Simulation summary

La6CoSn2 (P-62m), ε_biax = +0.75% in the (0001) plane by r2SCAN meta-GGA → volume per atom 31 A^3/atom
P2Te3 (C2/m) by DFT-LDA → volume per atom 25 A^3/atom